Computed values

[r2SCAN+rVV10] Zn₃Te₂Se (space group Cc), (133̄) surface: surface energy = 0.46 J/m²
[r2SCAN] CdAs₂O₆ (space group P3̄1m): electronic permittivity by r2SCAN = 3.78